According to DFT-r2SCAN, LaBeSiH [P4/nmm] has a ρ(300 K) of 68.9 micro-ohm cm.